Simulation summary

Task: estimate the r²SCAN result for the (101) surface of EuIrSi3 (I4mm) (ending in Si over Si and Ir).
Answer: work function 4.85 eV